{"formula": "Ca3LaIr2 intermetallic", "sg": "C2/m, No. 12", "xc": "DFT-r2SCAN", "ρλ along the worst axis [×10⁻¹⁶ Ω m²]": 37.4}
{"formula": "V4Cr3", "sg": "Cm", "xc": "DFT-r2SCAN", "ρλ along the worst axis [×10⁻¹⁶ Ω m²]": 13.4}
{"formula": "Zr2Ti3Ni4", "sg": "P21/c", "xc": "DFT-r2SCAN", "ρλ along the worst axis [×10⁻¹⁶ Ω m²]": 26.7}
{"formula": "Ba5Sb (barium antimonide)", "sg": "C2/m, No. 12", "xc": "DFT-r2SCAN", "ρλ along the worst axis [×10⁻¹⁶ Ω m²]": 58.0, "charge-current spin polarization Pj [%]": -1}
{"formula": "YAu2Ga2 intermetallic", "sg": "I4/mmm, No. 139", "xc": "DFT-r2SCAN", "ρλ along the worst axis [×10⁻¹⁶ Ω m²]": 13.0}
{"formula": "MgCoZn2 intermetallic", "sg": "I4/mmm, No. 139", "xc": "DFT-r2SCAN", "ρλ along the worst axis [×10⁻¹⁶ Ω m²]": 25.4, "charge-current spin polarization Pj [%]": 91}
{"formula": "MgRh6GeAs3", "sg": "P-6m2", "xc": "DFT-r2SCAN", "ρλ along the worst axis [×10⁻¹⁶ Ω m²]": 21.3}
{"formula": "Li3Au3In2 intermetallic", "sg": "R3m, No. 160", "xc": "DFT-r2SCAN", "ρλ along the worst axis [×10⁻¹⁶ Ω m²]": 15.9}
{"formula": "Rh2IrPd intermetallic", "sg": "R-3m, No. 166", "xc": "DFT-r2SCAN", "ρλ along the worst axis [×10⁻¹⁶ Ω m²]": 6.05}
{"formula": "MgMnAlS4 (magnesium manganese aluminum sulfide)", "sg": "Imma, No. 74", "xc": "DFT-r2SCAN", "ρλ along the worst axis [×10⁻¹⁶ Ω m²]": 77.8, "charge-current spin polarization Pj [%]": 100}
{"formula": "HfIrAl intermetallic", "sg": "Cmcm, No. 63", "xc": "DFT-r2SCAN", "ρλ along the worst axis [×10⁻¹⁶ Ω m²]": 19.3}
{"formula": "Zr4ZnC3 (zirconium zinc carbide)", "sg": "P63/mmc, No. 194", "xc": "DFT-r2SCAN", "ρλ along the worst axis [×10⁻¹⁶ Ω m²]": 48.2}
{"formula": "LiCr3Cl8 (lithium chromium chloride)", "sg": "R-3m, No. 166", "xc": "r2SCAN+U+rVV10", "ρλ along the worst axis [×10⁻¹⁶ Ω m²]": 148, "charge-current spin polarization Pj [%]": 100}
{"formula": "Ba4LaS5 (barium lanthanum sulfide)", "sg": "I4/m, No. 87", "xc": "r2SCAN+rVV10", "ρλ along the worst axis [×10⁻¹⁶ Ω m²]": 47.1}
{"formula": "V2Rh9Zn intermetallic", "sg": "P4/mmm, No. 123", "xc": "DFT-r2SCAN", "ρλ along the worst axis [×10⁻¹⁶ Ω m²]": 13.9}
{"formula": "La2MgGaSe5", "sg": "Cmc21", "xc": "r2SCAN+rVV10", "ρλ along the worst axis [×10⁻¹⁶ Ω m²]": 362}
{"formula": "Sc2ZrCo3 intermetallic", "sg": "P-3m1, No. 164", "xc": "DFT-r2SCAN", "ρλ along the worst axis [×10⁻¹⁶ Ω m²]": 16.8, "charge-current spin polarization Pj [%]": 47}
{"formula": "SrCu3Ga2 intermetallic", "sg": "Cmcm, No. 63", "xc": "DFT-r2SCAN", "ρλ along the worst axis [×10⁻¹⁶ Ω m²]": 20.2}
{"formula": "Hf3Ti3Sn intermetallic", "sg": "P63/m, No. 176", "xc": "DFT-r2SCAN", "ρλ along the worst axis [×10⁻¹⁶ Ω m²]": 38.9, "charge-current spin polarization Pj [%]": -1}
{"formula": "CrNi6Al", "sg": "P4/mmm", "xc": "DFT-r2SCAN", "ρλ along the worst axis [×10⁻¹⁶ Ω m²]": 18.4, "charge-current spin polarization Pj [%]": 10}
{"formula": "LaNi2SbP", "sg": "P4/nmm, No. 129", "xc": "DFT-r2SCAN", "ρλ along the worst axis [×10⁻¹⁶ Ω m²]": 47.9}
{"formula": "La2CoCuGe4 (lanthanum cobalt copper germanide)", "sg": "Amm2, No. 38", "xc": "DFT-r2SCAN", "ρλ along the worst axis [×10⁻¹⁶ Ω m²]": 46.5}
{"formula": "Y2Co3Si (yttrium cobalt silicide)", "sg": "P63/mmc, No. 194", "xc": "DFT-r2SCAN", "ρλ along the worst axis [×10⁻¹⁶ Ω m²]": 28.9, "charge-current spin polarization Pj [%]": 8}
{"formula": "MgHfPt2Al2", "sg": "P-3m1", "xc": "DFT-r2SCAN", "ρλ along the worst axis [×10⁻¹⁶ Ω m²]": 13.2}
{"formula": "Pd4CuGaAs (palladium copper gallium arsenide)", "sg": "P4/mmm, No. 123", "xc": "DFT-r2SCAN", "ρλ along the worst axis [×10⁻¹⁶ Ω m²]": 15.1}
{"formula": "Ag5Ga3", "sg": "Pmm2", "xc": "DFT-r2SCAN", "ρλ along the worst axis [×10⁻¹⁶ Ω m²]": 12.9}
{"formula": "Nb2AuAl intermetallic", "sg": "P4/mmm, No. 123", "xc": "DFT-r2SCAN", "ρλ along the worst axis [×10⁻¹⁶ Ω m²]": 18.4}
{"formula": "ZnP3O9", "sg": "Cc", "xc": "DFT-r2SCAN", "ρλ along the worst axis [×10⁻¹⁶ Ω m²]": 213, "charge-current spin polarization Pj [%]": -100}
{"formula": "Sr2InSn intermetallic", "sg": "P21/m, No. 11", "xc": "DFT-r2SCAN", "ρλ along the worst axis [×10⁻¹⁶ Ω m²]": 132}
{"formula": "NiRh2Al3", "sg": "P4/mmm", "xc": "DFT-r2SCAN", "ρλ along the worst axis [×10⁻¹⁶ Ω m²]": 13.2}
{"formula": "Ca2Mg3Au2 intermetallic", "sg": "C2/m, No. 12", "xc": "DFT-r2SCAN", "ρλ along the worst axis [×10⁻¹⁶ Ω m²]": 24.6}
{"formula": "LaIrSbO", "sg": "P4/nmm", "xc": "DFT-r2SCAN", "ρλ along the worst axis [×10⁻¹⁶ Ω m²]": 320}